Simulation summary

[rev-vdW-DF2] hydroxylated monoclinic ZrO2(001), with 7.5 bridging OH per nm², band of the symmetric C-H stretch of CH3 bonded to Si (3 modes per cell) at the reacting site after the step O-H* + SiMe3(NMe2) → O-SiMe3* + HNMe2, 1.1 nm² cell (remark: the product may have lower forms): mean length of the stretching bonds = 1.103 Å